Simulation summary

We ran WC on tetragonal ordered Ba0.8Ca0.2O (I4/mmm) and found that its hole effective mass (harmonic mean over directions) is 1.027 m_0. We ran SevenNet-0 (machine-learned potential) on monoclinic zirconium tungsten molybdenum nitride (ZrW2MoN4) (P2/m) and found that its lowest zone-centre optic mode frequency (negative when imaginary) is -103.2 1/cm.